compound & case & theory & remark & result \\
\hline
polar orthorhombic (Pca21) ZrO2 with Gd on 6.25% of the cation sites and compensating vacancies on 1.56% of the O sites & (111) film at 0% biaxial strain, one quasi-random Zr30Gd2O63 cell, uniform polarization reversal through the tetragonal structure & PBEsol & not checked against measurements & switching barrier 28.3 meV per formula unit; energy of the reversed state relative to the start, with the dopants left in place 14.3 meV per formula unit; spontaneous polarization (half the charge switched along c) 48.6 μC/cm² \\
Ti-substituted Pca2₁ HfO2, 12.5% of cation sites & fully relaxed at zero stress, one Hf28Ti4O64 special quasirandom structure, uniform switching path that exchanges the polar and spacer layers & r²SCAN & not checked against measurements & switching barrier 27.2 meV per formula unit; energy of the reversed state relative to the start, with the dopants left in place -1.0 meV per formula unit; spontaneous polarization (half the charge switched along c) 49.7 μC/cm² \\
Al/Nb co-substituted Pca2₁ Hf0.5Zr0.5O2 (Al on 12.5% of cation sites, Nb on 12.5% of cation sites) & fully relaxed at zero stress, one Hf12Zr12Al4Nb4O64 special quasirandom structure, uniform switching path that exchanges the polar and spacer layers & r²SCAN & not checked against measurements & switching barrier 10.9 meV per formula unit; energy of the reversed state relative to the start, with the dopants left in place 7.2 meV per formula unit; spontaneous polarization (half the charge switched along c) 30.9 μC/cm² \\
Al0.83Sc0.17N (wurtzite), Ga content 8.33% of cation sites & zero stress, single Al36Sc8Ga4N48 SQS, homogeneous polarization switching via the nonpolar h-BN-like phase & r2SCAN+rVV10 & not checked against measurements & switching barrier 173.9 meV per formula unit; energy of the reversed state relative to the start, with the dopants left in place 1.6 meV per formula unit \\
polar orthorhombic (Pca21) Hf0.5Zr0.5O2 with Gd on 6.25% of the cation sites and compensating vacancies on 1.56% of the O sites & (001) film at -3% biaxial strain, one quasi-random Hf15Zr15Gd2O63 cell, uniform polarization reversal through the tetragonal structure & r²SCAN & not checked against measurements & switching barrier 52.7 meV per formula unit; energy of the reversed state relative to the start, with the dopants left in place 25.9 meV per formula unit; spontaneous polarization (half the charge switched along c) 55.6 μC/cm² \\
polar orthorhombic (Pca21) ZrO2 & (001) film at +1% biaxial strain, lowest unconstrained path found for polarization reversal in 32 formula units & r2SCAN+rVV10 & not checked against measurements & switching barrier 36.3 meV per formula unit \\
wurtzite Al0.67Sc0.33N with 8.33% Mg on the cation sublattice and 8.33% O on the anion sublattice & zero stress, single Al28Sc16Mg4N44O4 SQS, homogeneous polarization switching via the nonpolar h-BN-like phase & HSE06 on r2SCAN+rVV10 geometries & not checked against measurements & switching barrier 75.7 meV per formula unit \\
HfO2 in space group Pca2₁ (No. 29) & stress-free, uniform polarization reversal with oxygen crossing the cation planes, through Pbcm & r2SCAN+rVV10 & not checked against measurements & switching barrier 167.7 meV per formula unit; spontaneous polarization (half the charge switched along c) 68.2 μC/cm² \\
polar orthorhombic (Pca21) ZrO2 with La on 12.5% of the cation sites, Ge on 6.25% of the cation sites and compensating vacancies on 3.12% of the O sites & stress-free, one quasi-random Zr26La4Ge2O62 cell, uniform polarization reversal with oxygen crossing the cation planes, through Pbcm & HSE06 on r2SCAN+rVV10 geometries & not checked against measurements; the polar phase is strongly distorted; a more distorted form of the stress-free polar phase is lower; includes an atom's hop to another site & switching barrier 210.9 meV per formula unit \\
GaN (wurtzite), Dy content 33.3% of cation sites & zero stress, single Ga32Dy16N48 SQS, homogeneous polarization switching via the nonpolar h-BN-like phase & LDA & not checked against measurements & switching barrier 246.8 meV per formula unit; energy of the reversed state relative to the start, with the dopants left in place 0.9 meV per formula unit; spontaneous polarization (half the charge switched along c) 109.7 μC/cm² \\
polar orthorhombic (Pca21) HfO2 with In on 12.5% of the cation sites and compensating vacancies on 3.12% of the O sites & stress-free, one quasi-random Hf28In4O62 cell, uniform polarization reversal through the tetragonal structure & LDA & not checked against measurements; the tetragonal structure is no minimum here, so the path may pass by others & switching barrier 60.0 meV per formula unit; energy of the reversed state relative to the start, with the dopants left in place 36.4 meV per formula unit; spontaneous polarization (half the charge switched along c) 45.2 μC/cm² \\
HfO2 in the polar orthorhombic Pca2_1 structure with Al replacing 3.12% and Sc replacing 3.12% of the cations, charge-balanced by vacancies on 1.56% of the O sites & zero stress, one Hf30AlScO63 SQS supercell, best unconstrained minimum-energy path found for switching 32 f.u. & HSE06 on r2SCAN+rVV10 geometries & not checked against measurements & switching barrier 66.3 meV per formula unit \\
GaN (wurtzite), Sc content 25% of cation sites & film orientation (0001), biaxial strain 0%, one Ga36Sc12N48 SQS, switching path: uniform, via layered hexagonal & r2SCAN+rVV10 & not checked against measurements & switching barrier 385.1 meV per formula unit; energy of the reversed state relative to the start, with the dopants left in place 2.2 meV per formula unit \\
Ce-substituted Pca2₁ Hf0.5Zr0.5O2, 3.12% of cation sites & fully relaxed, one Zr16Hf15CeO64 SQS, uniform switching through the tetragonal P4_2/nmc structure & HSE06 on r2SCAN+rVV10 geometries & not checked against measurements & switching barrier 53.0 meV per formula unit \\
HfO2 (polar orthorhombic Pca2₁) doped with Dy on 12.5% of the cation sublattice and charge-balanced by vacancies on 3.12% of O sites & σ = 0, Hf28Dy4O62 SQS (one configuration), homogeneous P reversal through Pbcm, O anions traversing the metal planes & r²SCAN & not checked against measurements & switching barrier 189.2 meV per formula unit; energy of the reversed state relative to the start, with the dopants left in place 24.6 meV per formula unit; spontaneous polarization (half the charge switched along c) 70.1 μC/cm² \\
polar orthorhombic (Pca21) ZrO2 with Al on 3.12% of the cation sites, Gd on 3.12% of the cation sites and compensating vacancies on 1.56% of the O sites & stress-free, one quasi-random Zr30AlGdO63 cell, uniform polarization reversal with the polar and spacer layers swapping roles & PBEsol & not checked against measurements & switching barrier 26.7 meV per formula unit; energy of the reversed state relative to the start, with the dopants left in place 21.8 meV per formula unit; spontaneous polarization (half the charge switched along c) 45.1 μC/cm² \\
polar orthorhombic (Pca21) ZrO2 with Ca on 3.12% of the cation sites and compensating vacancies on 1.56% of the O sites & (001) film at -3% biaxial strain, one quasi-random Zr31CaO63 cell, lowest unconstrained path found for polarization reversal in 32 formula units & PBEsol & not checked against measurements; the path passes a structure below both polar states & switching barrier 19.4 meV per formula unit \\
Ti-substituted Pca2₁ HfO2, 3.12% of cation sites & fully relaxed, one Hf31TiO64 SQS, uniform switching through the tetragonal P4_2/nmc structure & HSE06 on r2SCAN+rVV10 geometries & not checked against measurements & switching barrier 70.5 meV per formula unit \\
Hf0.5Zr0.5O2 (polar orthorhombic Pca2₁) doped with Ga on 6.25% of the cation sublattice and charge-balanced by vacancies on 1.56% of O sites & fully relaxed, one Hf15Zr15Ga2O63 SQS, uniform switching through the tetragonal P4_2/nmc structure & r²SCAN & not checked against measurements; the tetragonal structure is distorted & switching barrier 42.5 meV per formula unit; energy of the reversed state relative to the start, with the dopants left in place 33.3 meV per formula unit; spontaneous polarization (half the charge switched along c) 42.3 μC/cm² \\
polar Pca2₁ ZrO2 with anion-site N at 3.12% and charge-compensating O vacancies at 1.56% of the O sites & unclamped Zr32O61N2 supercell, homogeneous polarization inversion via centrosymmetric Pbcm, O shifting across the cation planes & r2SCAN+rVV10 & not checked against measurements & switching barrier 146.2 meV per formula unit; energy of the reversed state relative to the start, with the dopants left in place 18.6 meV per formula unit; spontaneous polarization (half the charge switched along c) 66.6 μC/cm² \\
Te-substituted Pca2₁ Hf0.5Zr0.5O2, 6.25% of cation sites & zero stress, one Hf15Zr15Te2O64 SQS supercell, best unconstrained minimum-energy path found for switching 32 f.u. & r2SCAN+rVV10 & not checked against measurements & switching barrier 51.8 meV per formula unit \\
ZrO2 in the polar orthorhombic Pca2_1 structure with Gd replacing 3.12% and Ga replacing 3.12% of the cations, charge-balanced by vacancies on 1.56% of the O sites & σ = 0, Zr30GdGaO63 SQS (one configuration), homogeneous P reversal through Pbcm, O anions traversing the metal planes & HSE06 on r2SCAN+rVV10 geometries & not checked against measurements & switching barrier 149.5 meV per formula unit \\
Ce-substituted Pca2₁ Hf0.5Zr0.5O2, 6.25% of cation sites & (001) epitaxial film, biaxial strain of -1%, alloy modelled by one Hf15Zr15Ce2O64 SQS, spatially uniform switching by oxygen transit through the metal planes, via Pbcm & PBEsol & not checked against measurements & switching barrier 143.9 meV per formula unit; energy of the reversed state relative to the start, with the dopants left in place -0.1 meV per formula unit; spontaneous polarization (half the charge switched along c) 68.3 μC/cm² \\
Si-substituted Pca2₁ ZrO2, 6.25% of cation sites & biaxially strained (-2%) (001) film, single Zr30Si2O64 SQS, coherent polarization reversal by exchange of the polar and nonpolar spacer layers & r²SCAN & not checked against measurements & switching barrier 13.5 meV per formula unit; energy of the reversed state relative to the start, with the dopants left in place -3.8 meV per formula unit; spontaneous polarization (half the charge switched along c) 38.7 μC/cm² \\
Hf0.5Zr0.5O2 (polar orthorhombic Pca2₁) doped with Mg on 3.12% of the cation sublattice and charge-balanced by vacancies on 1.56% of O sites & (001) epitaxial film, biaxial strain of -1%, alloy modelled by one Zr16Hf15MgO63 SQS, spatially uniform switching by oxygen transit through the metal planes, via Pbcm & HSE06 on r2SCAN+rVV10 geometries & not checked against measurements & switching barrier 166.7 meV per formula unit \\
ZrO2 in the polar orthorhombic Pca2_1 structure with Ga replacing 3.12% and Sc replacing 3.12% of the cations, charge-balanced by vacancies on 1.56% of the O sites & σ = 0, Zr30GaScO63 SQS (one configuration), homogeneous P reversal through Pbcm, O anions traversing the metal planes & HSE06 on r2SCAN+rVV10 geometries & not checked against measurements & switching barrier 151.1 meV per formula unit \\
Al,F-codoped polar orthorhombic HfO2 (Pca2₁) with Al on 12.5% of cation sites and F on 6.25% of anion sites & zero stress, one Hf28Al4O60F4 SQS supercell, best unconstrained minimum-energy path found for switching 32 f.u. & PBEsol & not checked against measurements; a more distorted form of the stress-free polar phase is lower & switching barrier 33.5 meV per formula unit \\
wurtzite GaN with Ca on 16.7% of the cation sites and Ge on 16.7% of the cation sites & stress-free, one quasi-random Ga32Ca8Ge8N48 cell, lowest unconstrained path found for polarization reversal in 48 formula units & HSE06 on r2SCAN+rVV10 geometries & not checked against measurements & switching barrier 75.9 meV per formula unit \\
(Zn, Ta)-codoped w-AlN with Zn on 16.7% and Ta on 8.33% of cation sites & zero stress, one Al36Zn8Ta4N48 SQS supercell, best unconstrained minimum-energy path found for switching 48 f.u. & PBEsol & not checked against measurements & switching barrier 78.6 meV per formula unit \\
polar orthorhombic (Pca21) Hf0.75Zr0.25O2 & stress-free, one quasi-random Hf24Zr8O64 cell, uniform polarization reversal with the polar and spacer layers swapping roles & HSE06 on r2SCAN+rVV10 geometries & not checked against measurements; may be too low, as this method's own top may lie elsewhere; another path to the same state is lower & switching barrier 49.2 meV per formula unit \\
AlN (wurtzite), In content 8.33% of cation sites & (0001) layer, -3% biaxial strain, one quasi-random Al44In4N48 structure, lowest polarization-inversion path found with no constraint on the path, 48 formula units & r²SCAN & not checked against measurements & switching barrier 99.3 meV per formula unit \\
(Zn, Nb)-codoped w-GaN with Zn on 33.3% and Nb on 16.7% of cation sites & zero stress, single Ga24Zn16Nb8N48 SQS, homogeneous polarization switching via the nonpolar h-BN-like phase & r2SCAN+rVV10 & not checked against measurements & switching barrier 211.9 meV per formula unit; energy of the reversed state relative to the start, with the dopants left in place -5.8 meV per formula unit; spontaneous polarization (half the charge switched along c) 122.3 μC/cm² \\